Simulation summary

| crystal | space group | case | theory | remark | result |
|---|---|---|---|---|---|
| Ni5Ga3Sn2 | Cmcm | r2SCAN-optimized geometry with lattice parameters a < c < b | r2SCAN with spin–orbit coupling | - | ρ₀λ product along a (constant mean free path approximation) 9.09 ×10⁻¹⁶ Ω m²; product of bulk resistivity and electron mean free path for current along b, with constant mean free path 15.8 ×10⁻¹⁶ Ω m²; c-axis ρ₀λ figure of merit in the constant-mean-free-path approximation 19.1 ×10⁻¹⁶ Ω m²; resistivity-mean free path product ρλ in the constant-λ approximation (from the orientationally averaged conductivity) 13.3 ×10⁻¹⁶ Ω m² |
| Li2In | Cmcm | r²SCAN geometry, c < a < b setting | HSE06 hybrid DFT | - | ρ₀λ product along a (constant mean free path approximation) 16.3 ×10⁻¹⁶ Ω m²; product of bulk resistivity and electron mean free path for current along b, with constant mean free path 22.7 ×10⁻¹⁶ Ω m²; c-axis ρ₀λ figure of merit in the constant-mean-free-path approximation 12.3 ×10⁻¹⁶ Ω m²; resistivity-mean free path product ρλ in the constant-λ approximation (from the orientationally averaged conductivity) 16.1 ×10⁻¹⁶ Ω m² |
| Li2CdPb | Fm-3m | geometry optimized at the r²SCAN level | r2SCAN with spin–orbit coupling | - | resistivity–mean free path product, constant-λ approximation 14.0 ×10⁻¹⁶ Ω m² |
| pyrite-type rhodium ditelluride | - | geometry optimized at the r²SCAN level | HSE06 hybrid DFT | - | resistivity–mean free path product, constant-λ approximation 15.3 ×10⁻¹⁶ Ω m² |
| CaF2-type PtGa2 | - | - | DFT (PBEsol) | not checked against measurements | resistivity–mean free path product, constant-λ approximation 8.08 ×10⁻¹⁶ Ω m² |
| CrB-type tantalum monoboride | - | - | RPBE | not checked against measurements | ρ₀λ product along a (constant mean free path approximation) 19.3 ×10⁻¹⁶ Ω m²; product of bulk resistivity and electron mean free path for current along b, with constant mean free path 13.0 ×10⁻¹⁶ Ω m²; c-axis ρ₀λ figure of merit in the constant-mean-free-path approximation 13.0 ×10⁻¹⁶ Ω m²; ρλ averaged over directions at constant λ 14.6 ×10⁻¹⁶ Ω m² |
| YPd2Si2 | I4/mmm | - | r2SCAN with spin–orbit coupling | not checked against measurements | ρ₀λ product along a (constant mean free path approximation) 15.0 ×10⁻¹⁶ Ω m²; c-axis ρ₀λ figure of merit in the constant-mean-free-path approximation 7.64 ×10⁻¹⁶ Ω m²; ρλ averaged over directions at constant λ 11.3 ×10⁻¹⁶ Ω m² |
| δ′-Al3Li | Pm-3m | r2SCAN structure | r2SCAN meta-GGA | - | resistivity–mean free path product, constant-λ approximation 8.17 ×10⁻¹⁶ Ω m² |
| SrRh2P2 | I4/mmm | geometry optimized at the r²SCAN level | HSE06 hybrid DFT | - | ρ₀λ product along a (constant mean free path approximation) 14.5 ×10⁻¹⁶ Ω m²; c-axis ρ₀λ figure of merit in the constant-mean-free-path approximation 15.8 ×10⁻¹⁶ Ω m²; resistivity-mean free path product ρλ in the constant-λ approximation (from the orientationally averaged conductivity) 14.9 ×10⁻¹⁶ Ω m² |
| C40 niobium disilicide | P6222 | - | r2SCAN meta-GGA | not checked against measurements | ρ₀λ product along a (constant mean free path approximation) 20.2 ×10⁻¹⁶ Ω m²; c-axis ρ₀λ figure of merit in the constant-mean-free-path approximation 20.1 ×10⁻¹⁶ Ω m²; ρλ averaged over directions at constant λ 20.2 ×10⁻¹⁶ Ω m² |
| Y2B3C2 | Cmmm | r2SCAN-optimized geometry with lattice parameters a < c < b | r2SCAN with spin–orbit coupling | - | ρ₀λ product along a (constant mean free path approximation) 15.5 ×10⁻¹⁶ Ω m²; product of bulk resistivity and electron mean free path for current along b, with constant mean free path 10.2 ×10⁻¹⁶ Ω m²; c-axis ρ₀λ figure of merit in the constant-mean-free-path approximation 17.5 ×10⁻¹⁶ Ω m²; resistivity-mean free path product ρλ in the constant-λ approximation (from the orientationally averaged conductivity) 13.7 ×10⁻¹⁶ Ω m² |
| magnesium metal | Im-3m | geometry optimized at the r²SCAN level | LAK | the lattice has imaginary phonons at 295 K in one or more functionals | resistivity–mean free path product, constant-λ approximation 9.21 ×10⁻¹⁶ Ω m² |
| α-Ta3Ge | - | geometry optimized at the r²SCAN level | r2SCAN meta-GGA | - | ρ₀λ product along a (constant mean free path approximation) 30.4 ×10⁻¹⁶ Ω m²; c-axis ρ₀λ figure of merit in the constant-mean-free-path approximation 41.9 ×10⁻¹⁶ Ω m²; resistivity-mean free path product ρλ in the constant-λ approximation (from the orientationally averaged conductivity) 33.5 ×10⁻¹⁶ Ω m² |
| beta-Mn-type Mo3Al2C | - | geometry optimized at the r²SCAN level | LAK | - | resistivity–mean free path product, constant-λ approximation 24.0 ×10⁻¹⁶ Ω m² |
| BaPdGe3 | I4mm | r2SCAN structure | DFT (PBEsol) | - | ρ₀λ product along a (constant mean free path approximation) 14.3 ×10⁻¹⁶ Ω m²; c-axis ρ₀λ figure of merit in the constant-mean-free-path approximation 22.2 ×10⁻¹⁶ Ω m²; resistivity-mean free path product ρλ in the constant-λ approximation (from the orientationally averaged conductivity) 16.2 ×10⁻¹⁶ Ω m² |
| YCuIn | P-62m | geometry optimized at the r²SCAN level | DFT (PBEsol) | - | ρ₀λ product along a (constant mean free path approximation) 36.0 ×10⁻¹⁶ Ω m²; c-axis ρ₀λ figure of merit in the constant-mean-free-path approximation 10.1 ×10⁻¹⁶ Ω m²; resistivity-mean free path product ρλ in the constant-λ approximation (from the orientationally averaged conductivity) 19.4 ×10⁻¹⁶ Ω m² |